crystal  symmetry  theory  states at the Fermi level per eV per atom of its element (Sr 4d)  states at the Fermi level per eV per atom of its element (Al 3p)  states at the Fermi level per eV per atom of its element (Ge 4s)  states at the Fermi level per eV per atom of its element (Ge 4p)
Sr5Al5Ge  P-6m2  r2SCAN  0.32  0.34  0.010  0.44